[LDA] CoV2 in P-3m1: total magnetic moment per atom = 0.28 μB per atom
[OFR2] ZrMn2Pd9 in P4/mmm, +1.2% uniaxial strain along [100]: calculated band gap E_g = 0.00 eV
[LDA] Al2NiLu in Cmcm, on the lattice of LuNiIn2 (remark: doubtful: the average over energy may be far from the value at the Fermi level itself, and can even change the other way): mean density of states in a window of roughly ±0.2 eV centred on E_F = 0.485 states/eV per atom
[HSE06] GaZnAgSe3 in Cm, +1% uniaxial strain along [010]: a = 13.60 Å, lattice parameter b = 4.068 Å, unit-cell edge length c = 5.917 Å, density = 5.401 g/cm^3, average nearest-neighbor distance ⟨d_NN⟩ = 2.453 Å, distance from selenium to the closest atom in its first coordination shell = 2.364 Å
[WC] MnNiGe4 in P4/mmm (remark: doubtful: it includes the strain energy of another functional's geometry): enthalpy of formation = 0.00 eV per atom
[r2SCAN+D3(BJ)] H2Hg2O3 in P-3m1: mean density of states in a window of roughly ±0.2 eV centred on E_F = 0.213 states/eV per atom
[HSE06+D3(BJ)] Al4Ge4Te3S in Pm: calculated lowest direct band-gap energy E_dir = 1.331 eV
[r2SCANh] 2H-YCuO2 in P63/mmc, -4.5% biaxial strain in the (0001) plane, other dimensions held: energy at which optical absorption first reaches 10 per micrometre = 3.905 eV, reflectivity R(λ = 589 nm) = 13.90 %, refractive index n (λ = 589 nm) = 2.189, optical extinction coefficient at a wavelength of 589 nm = 0.000, refractive index n (λ = 193 nm) = 1.618, optical extinction coefficient at a wavelength of 193 nm = 0.621